Crystal & Space group & System & Theory & Remark & Electron effective mass [m_0] \\
\hline
ilmenite-type magnesium metagermanate & R3̄ & - & AM05 & - & 0.35 \\
AgAuB2O4 & C2 & - & N12 & - & 0.85 \\
LaTaN₂O & Pmc2₁ & - & r2SCAN+D3(BJ) & - & 0.49 \\
magnesium sulfide (MgS) & Cm & - & hybrid DFT (HSE06) & - & 0.26 \\
SbAt₃ & R3̄ & two-dimensional (2D) nanosheet, 2L & rVV10 & - & 0.20 \\
Bi₂Sb₄S₄Te₅ & Cm & two-dimensional (2D) nanosheet, 2L & HSE06+D3(BJ) & - & 0.14 \\
chromium disulfide (CrS₂) & R3m & two-dimensional (2D) nanosheet, 2L & rVV10 & - & 0.92 \\
ZnReF₆ & R3̄ & - & HISS & - & 2.83 \\
RbNa2As & Pmmn & - & hybrid DFT (HSE06) & - & 0.11 \\
Nb₃TeCl₇ & P3̄m1 & two-dimensional (2D) nanosheet, 2L & r2SCAN+rVV10 & doubtful: the result may have an error that comes from the set-up or the analysis & 2.19 \\
ordered PtSe₀.₁₂₅S₀.₈₇₅ & P1 & - & HLE17 & - & 0.53 \\
Ba4C2N4Br2ICl & P1 & - & DFT-PBEsol & doubtful: it relaxed to a cell whose proportions differ from the given one's by over 8% & 0.46 \\